First-principles data

selenium dioxide (SeO2) (Pmc21), +3% [010] uniaxial strain by PET-OMAD-S+D3(BJ) (machine-learned potential) (remark: without LO-TO splitting) → maximum zone-center phonon frequency (no LO-TO splitting) 887 cm^-1
YCoH6 (R-3m) by PET-OMat-S (machine-learned potential) (remark: without LO-TO splitting) → maximum zone-center phonon frequency (no LO-TO splitting) 1954 cm^-1
AlB4N3P2 (Imm2) by PBEsol → lowest q = 0 optical phonon frequency ν_opt (minus sign if imaginary) 182.2 cm^-1
gold(III) bromide (AuBr3) (P-1), 4.5 GPa by HSE06+D3 (remark: without LO-TO splitting) → maximum zone-center phonon frequency (no LO-TO splitting) 269 cm^-1
LaCo2B2 (I4/mmm), at 6 GPa by r2SCAN → relative volume variation -3.872 %
ordered Sn0.75Ge0.25Te (R3m) by PET-MAD-S 1.6 (machine-learned potential) → highest zone-center phonon frequency of the computed cell 133.4 cm^-1, energy of mixing ΔE_mix (reference states: GeTe and SnTe, both in space group R3m) 11.39 meV/atom
silver selenide (Ag2Se) (P-3m1) by r2SCAN → lowest q = 0 optical phonon frequency ν_opt (minus sign if imaginary) 61.54 cm^-1
LaBi2O4Br (P4/mmm), +1.6% [100] uniaxial strain, lateral dimensions fixed by r2SCAN → calculated energy band gap 1.53 eV